Calculated properties

1. Al5AsSb4 [I-4]: SevenNet-0+D3(BJ) (machine-learned potential) volume 27.6 Å³ per atom